Calculated properties

hexagonal strontium palladium antimonide SrPdSb in P-6m2, (11-20) slab, 9.1-Å-thick slab | HISS+SOC | density of states within about 0.2 eV of the Fermi level: 0.544 states/eV per atom